tetragonal CaRuO4 (space group I4_1/a, tetragonal), +0.5% biaxial strain parallel to (001)
functional: vdW-DF-cx
maximum spin magnetic moment on a single atom: 0.928 μ_B

tetragonal AgGaSi5 (space group P4/mmm, tetragonal), lattice fixed to that of AgGaAl5
functional: DFT-HSE06
mean density of states in a window of roughly ±0.2 eV centred on EF: 0.342 states/eV per atom

rhombohedral MgHg5ZnTe7 (space group R3m, rhombohedral)
functional: MACE-MPA-0 (machine-learned potential)
wavenumber of the lowest-lying optical phonon at the Brillouin zone centre (negative if imaginary): 14.15 cm^-1

hexagonal Ti2CuAg3 (space group P-6m2, hexagonal), +1.5% biaxial strain parallel to (11-20)
functional: DFT-r2SCAN
remark: without LO-TO splitting
highest phonon wavenumber at q = 0 (without LO–TO splitting): 207 cm^-1

tetragonal Ca4BiTeSBr (space group I-4m2, tetragonal)
functional: rVV10
E_form: -1.7 eV atom⁻¹

tetragonal Ru2InSn (space group P4/mmm, tetragonal)
functional: LAK
atomic volume: 17 A^3/atom

orthorhombic perovskite YInO3, -1.6% biaxial strain parallel to (010)
functional: DFT-r2SCAN
E_strain: 5.380 meV per atom
average of the two in-plane principal stresses (tension taken as positive): -4.190 GPa

monoclinic Ag2HgGeS3Te (space group Cm, monoclinic), +1.5% biaxial strain parallel to (001)
functional: r2SCAN0
remark: doubtful
theoretical lowest direct band-gap energy E_dir: 1.766 eV

tetragonal TaMo5Rh2 (space group P-4m2, tetragonal)
functional: HSE03+SOC
theoretical band gap: 0.0 eV

tetragonal NbAuAl2 (space group P4/mmm, tetragonal)
functional: DFT-r2SCAN
atomic volume: 16 A^3/atom

hexagonal ScTi5 (space group P-62m, hexagonal)
functional: DFT-PBEsol
wavenumber of the lowest-lying optical phonon at the Brillouin zone centre (negative if imaginary): 139.3 cm^-1

monoclinic Rb2AuCuSe2 (space group C2/m, monoclinic), +2% uniaxial strain parallel to [100]
functional: DFT-PBEsol
atomic volume: 34 A^3/atom